| compound | space group | system | theory | remark | result |
|---|---|---|---|---|---|
| fluorinated monoclinic HfO2(-111), with 18.3 F per nm² | - | surface F atom (bonded to 2 Hf; 3.1 Å below the adsorbate-free surface's top heavy atom) beside intact adsorbed AlCl3, coverage 0.76 per nm² | r2SCAN ΔSCF on r2SCAN+rVV10 geometries | its lab check passed, but had no case like this; the surface is metastable, as it has a lower form; a bond of the surface opens | F 1s binding energy (referenced to the vacuum level of the adsorbate-free surface, calibrated to one measured line) 693.31 eV |
| reaction Mo(CH2CHCH2)Cp(CO)2* → Mo(CH2CHCH2)Cp(CO)* + CO* on Mo(110) precovered with 11.4 O per nm² | - | supercell area of 1.75 nm² | harmonic transition-state theory on optB88-vdW//rev-vdW-DF2 | the same calculation in rev-vdW-DF2 missed its lab check on clean surfaces' barriers; the layer rearranges into a higher form than its reference, and a lower one may exist; the layer has a lower arrangement that the search missed; only an estimate, as no saddle converged; may be too fast, as any rise to the separated fragments isn't counted | log10(kf/s⁻¹) at 200 °C -1.2; log10(kf/s⁻¹) at 300 °C 1.1; log10(kf/s⁻¹) at 400 °C 2.6 |
| bare Pd(111) | - | ordered monolayer of the amine C12H27N (R-NH2 → RNH2*, R = dodecyl), 5.09 molecules per nm², 1 per cell | r2SCAN+rVV10 on rev-vdW-DF2 geometries | not checked against measurements; r2SCAN+rVV10's magnetism here may be an artefact | SAM formation energy per molecule vs the unfunctionalized surface and gas-phase precursor (negative if exothermic) -1.83 eV; work function of the surface without the monolayer 5.34 eV |
| Cl adatom on a freestanding 2H-WTe2 monolayer | - | - | r2SCAN+rVV10 | not checked against measurements | E^f[D^0] with Cl2(g) as the reservoir -0.09 eV |
| cubic AlIr | Pm-3m | Ge_Al | DFT-r2SCAN | - | net Bader charge of germanium 0.71 e; Ge site moment, m(Ge) 0 Bohr magnetons; relaxation volume 2.0 Å3; shortest Ge-Ir interatomic distance 2.58 angstrom; shortest Ge-Al interatomic distance 3.03 angstrom |
| bare rutile-phase SnO2(110) slab | - | reaction Sn* + 4 CF3COOH(g) → Sn vacancy holding 4 H + Sn(CF3COO)4(g) at a top Sn atom (originally bonded to 5 O), 1.29 nm² supercell | r2SCAN+rVV10 | this method missed its lab check on which materials etch; sensitive to the slab's thickness | total reaction energy per atom removed -1.97 eV |
| clean Ru(0001) | - | band of the rock of CH3 bonded to Si (mixed with the rock of CH3 bonded to Ru and Si; the lower in wavenumber of 2 such; one mode per cell) at the reacting site before the step SiMe3* → SiMe2* + Me* (earlier: SiMe3(NMe2) dissociates at its bond to NMe2), 1.0 nm² surface cell | rev-vdW-DF2 | not checked against measurements | infrared intensity I⊥ (per cell, field perpendicular to the surface plane) 1.3 km/mol |
| alpha-Al2O3 | R-3c | Tc on Al's site, in its lowest form at each charge | DFT-r2SCAN | the supercell may bias an open shell's anisotropy; not checked against measurements | minimum principal component of the elastic dipole tensor for q = 0 (positive = expansive) 11.2 eV; intermediate principal elastic dipole component, charge 0 (sign convention: positive = expansive) 12.8 eV; P1 in the 0 charge state (elastic dipole principal values ordered P1 ≥ P2 ≥ P3, positive for dilatation of the crystal) 13.5 eV |
| wurtzite AlN with Zn on 8.33% of the cation sites and Ti on 8.33% of the cation sites | - | (0001) film at 0% biaxial strain, one quasi-random Al40Zn4Ti4N48 cell, uniform polarization reversal through the layered hexagonal structure | DFT-r2SCAN | not checked against measurements | ferroelectric switching barrier 361.5 meV per formula unit; energy of the switched state relative to the initial state, with the dopant sites unchanged 3.8 meV per formula unit; spontaneous polarisation along c, taken as half the switched charge 130.4 μC/cm² |
| cadmium(II) telluride | - | B_i | r2SCAN+rVV10 with HSE06 band edges | a lower state may be missing | maximum stable charge state, q_max 3 e |
| Ag solute occupying a host-atom site in the Σ5 (310)/[001] symmetric tilt GB of fcc Cu | - | 1 Ag per 0.20 nm² of GB, tension ⊥ GB, 0 K, fixed lateral cell, 40-site bicrystal, min. lateral size 3.6 Å, GB–GB distance 12 Å | DFT-PBEsol | not checked against measurements; usually a few % past an instability | peak normal stress σ_max in an ab initio tensile test 17.9 GPa |
| gallium monophosphide | - | As_Ga, charge -1, spin 1/2, about C3v symmetry, nucleus: P with 4 Ga at 2.36 to 2.37 Å, 3.68 Å from the atom with the most spin, mean of 3 alike | r2SCAN on HSE06 geometries | the isotropic part lacks core polarization | isotropic ³¹P hyperfine coupling constant 26.8 MHz; dipolar ³¹P hyperfine coupling T (A∥ = A_iso + 2T) 1.66 MHz |
| monoclinic ZrO2 | P21/c | C on O's site, on the O site with 3 Zr neighbours at a mean 2.09 Å, net spin 0 μB at charge +6 and 1 μB at charge +5 | DFT-HSE06 | it has rearranged away from the named sites; one charge is never the lowest (negative U); an unsure charge correction; such energies were too low in their lab check | vertical photoluminescence energy for electron capture at charge +6 0.79 eV; vertical optical transition energy for electron ionization at q = +5 4.37 eV |
| 2×1-reconstructed (100) face of silicon with one hydrogen atom chemisorbed on every dimer atom | - | band of the antisymmetric deformation of CH3 bonded to N (mixed with the antisymmetric deformation of CH3 bonded to C; 6 modes per cell) at the reacting site after the step Si-H* + Hf(NEtMe)4 → Si-Hf(NEtMe)3* + HNEtMe, 1.2 nm² surface cell | r2SCAN+rVV10 | the product may have lower forms | harmonic vibrational wavenumber for light polarised along the surface normal 1478 cm^-1; harmonic wavenumber for an electric field parallel to the surface 1473 cm^-1 |
| 3C-SiC (F-43m) with Se on 3.12% of the C sites (1.5×10²¹ cm⁻³) | - | periodic array of neutral dopants, at the undoped r2SCAN lattice, no spin-orbit coupling | TASK on r2SCAN geometries | the same calculation in HSE06 missed its lab check; the Fermi level is uncertain | Fermi energy referenced to the VBM 2.594 eV |
| zinc-blende ZnS | - | Cr_i, optimal growth conditions for doping, Cr at -0.06 eV on a chemical-potential scale where the pure element is 0 | r2SCAN with HSE06 band edges | a lower state may be missing; an unsure finite-size correction; not checked against measurements | formation energy at the VBM for charge state +3 -0.73 eV |
| cubic Al3GaP4 | P-43m | O_P, atomically ordered alloy | DFT-HSE06 | a charge may not be stable; this method missed its lab check on levels | photoluminescence linewidth at 300 K for recombination of a valence-band hole with the defect in charge state 0 0.42 eV |
| two-layer ZrSSe-on-GaSe stack in AbbA BcA order, Se-Zr-S from the bottom within ZrSSe | - | sites labeled bottom to top, uppercase for anions and lowercase for cations, strained to the same lattice parameter | rev-vdW-DF2 | not checked against measurements | calculated band-gap energy 0.61 eV |
| reaction Hf(MeCp)2(CH3)* → Hf(MeCp)2* + CH3* on Hf/N-terminated HfN(100) | - | - | optB88-vdW//rev-vdW-DF2 | this method puts whole depositions too far uphill | reaction energy with each species adsorbed separately -0.12 eV |
| N on O's site with added F near the interface of amorphous SiO2 on amorphous InGaZnO4 | - | 3.0 Å into the amorphous InGaZnO4 from interface 1 | DFT-r2SCAN | one site in one model; includes a wider rearrangement of the stack; an unsure charge correction; its depth differs with its charge; not checked against measurements | Eb (positive if bound) vs. interstitial F 5.1 Å into amorphous InGaZnO4, EF at the valence band maximum of amorphous InGaZnO4 1.11 eV; binding energy (positive if bound) relative to interstitial F 5.1 Å into the amorphous InGaZnO4, Fermi level at mid-gap of amorphous InGaZnO4 1.11 eV; EB, positive when bound, relative to interstitial F 5.1 Å deep in amorphous InGaZnO4, EF = E_CBM of amorphous InGaZnO4 0.41 eV |
| the reaction Cu(P(CH3)3)(acac)* → Cu(acac)* + P(CH3)3* on Al-terminated θ-CuAl2(001) precovered with 2.7 CH3CH(CH2)CH3 per nm² | - | 1.83 nm² cell, acac: acetylacetonate | r2SCAN+rVV10//rev-vdW-DF2 | the same calculation in rev-vdW-DF2 missed its lab check on clean surfaces' barriers; the surface itself rearranges; a bond is so stretched that an adsorbate may be little more than its pieces; the layer rearranges into a higher form than its reference, and a lower one may exist; an adsorbed state may be short-lived; it may split as it lands; the saddle has no imaginary mode on a rigid slab; the search may have missed a lower arrangement of the layer; further bonds break past the saddle | forward barrier Ea,fwd, referenced to the adsorbed reactant 1.05 eV |
| gaseous phenol | - | - | G0W0@ωB97X-D3(BJ)//ωB97X-D3(BJ) | - | binding energy of occupied level 7, counted from the highest, with levels of like energy grouped 14.6 eV; binding energy of occupied level 8, counted from the highest, with levels of like energy grouped 15.1 eV; binding energy of occupied level 9, counted from the highest, with levels of like energy grouped 15.9 eV; binding energy of occupied level 10, counted from the highest, with levels of like energy grouped 16.9 eV; binding energy of occupied level 11, counted from the highest, with levels of like energy grouped 18.2 eV; binding energy of occupied level 12, counted from the highest, with levels of like energy grouped 19.7 eV |
| polar orthorhombic (Pca21) ZrO2 with Al on 6.25% of the cation sites and Ta on 6.25% of the cation sites | - | (001) film at 0% biaxial strain, one quasi-random Zr28Al2Ta2O64 cell, lowest unconstrained path found for polarization reversal in 32 formula units | HSE06 on r2SCAN+rVV10 geometries | - | calculated band-gap energy (at the transition state) 5.45 eV |
| Au at the coincidence interface of Ru(0001) with O-terminated α-quartz SiO2(0001) | - | one solute atom per 0.82 nm², matched at 13:4 surface cells, rotated by 13.9°, SiO2 strained by -0.9% and -0.9% | DFT-PBEsol | the same calculation in r2SCAN missed its lab check; an idealized interface, with no sites tried inside the SiO2; the fracture surfaces are metastable; the bare oxygen-rich face may have a lower form | change in ideal work of separation per segregant atom, Rice-Wang thermodynamic model, segregant on the Ru fracture surface (negative if embrittling) -0.63 eV |
| bare TiN(100) | - | N atom (in C2H6N; bonded to 2 C, and to Ti of the surface) of the adsorbed product of the step Sn(NMe2)4 → Sn(NMe2)3* + NMe2*, coverage 0.86 per nm² | PBEsol ΔSCF on r2SCAN+rVV10 geometries | its lab check passed, but had no case like this; the product may have lower forms; the hole is probably overscreened in this small cell | N 1s core-level binding energy (CLBE, Fermi-level reference, aligned to one measured peak) 398.03 eV; XPS chemical shift of N 1s from the substrate component 0.59 eV |
| amorphous SiO2 surface with a free OH density of 1.4 nm⁻² | - | one impact of a neutral 25 eV Cl atom, projectile launched perpendicular to the surface, aimed to miss oxygen 0.6 Å deep by 0.34 Å and silicon 1.2 Å deep by 1.46 Å, 0 K substrate, depths taken from the highest host atom, negative above it | r2SCAN molecular dynamics | one trajectory, not a mean; a learned potential made the glass | Ek(slab) after 0.8 fs 0.00 eV; Ek(slab) after 6.2 fs 0.00 eV; Ek(slab) after 11.5 fs 0.02 eV; Ek(slab) after 17.2 fs 0.80 eV; Ek(slab) after 22 fs 5.77 eV; Ek(slab) after 25 fs 10.78 eV |
| Hf(OH)3–OHf(OH)3 + H2O (aqueous Hf–O cleavage, HfO2 cluster model) | - | no additional explicit waters, 1 M etchant, hydrolysis path | LC-ωPBE-D3(BJ)/SMD//B3LYP-D4 | this method missed its lab check; includes the metal's uptake of water; the metal may hold too few waters; forms with a further bridge, which can be much lower, were left out | Gibbs free energy of the reactant complex relative to the separated reactants at 25 °C -15.6 kJ/mol; ΔG(separated reactants → TS) at 25 °C for Hf–O rupture 35.2 kJ/mol; Gibbs free energy of the product complex relative to the separated reactants at 25 °C 33.2 kJ/mol |
| F solute at the fcc Ir Σ3 (112)[1-10] STGB | - | sitting substitutionally on Ir positions, solute excess counted as 1.38 solute atoms per nm² | DFT-r2SCAN | - | d_min(F-Ir) 2.10 angstrom; Bader charge of the F solute -0.64 e; normal expansion relative to the clean grain boundary -0.01 angstrom |
| (01-12) surface of GaF3 with one extra GaF3 unit | - | ligand transfer F* + Si(CH3)4 → CH3* + SiF(CH3)3, which hands CH3 to the added Ga atom (originally bonded to 6 F), 2.01 nm² supercell | HSE06-D3(BJ)//r2SCAN+rVV10 | not checked against measurements | energy of adsorption before the reaction step (negative if bound) -0.94 eV; reaction energy from the separated reactants to the separated products, in the surface's lowest form found -1.16 eV |
| MoOCl4 + PH3 → MoO(PH2)Cl3 + HCl (gas-phase protonolysis) | - | - | ωB97X-D3(BJ) | - | singlet TS entropy relative to isolated reactants (T = 298 K, p = 1 bar) -152.1 J/(mol K); ZPE correction to the singlet barrier height measured from the isolated reactants -0.2 kJ/mol |
| fluorine interstitial (F_i) in amorphous Ga-Zn oxide with Ga:Zn = 2:1 | - | site where it relaxes to a fluoride ion in the -1 charge state, F coordinated to Ga (1.89 Å) and Zn (2.16 Å), Fermi level at the CBM, relative to ½F2 | DFT-HSE06 | a learned potential made the glass; not checked against measurements; one site in one model | E_form, charge state -1 -3.29 eV |
| hexagonal Ta5N6 | P63/mcm | Cr_i | RPBE on r2SCAN geometries | not checked against measurements | dissolution energy of Cr, referenced to bulk Cr 2.25 eV |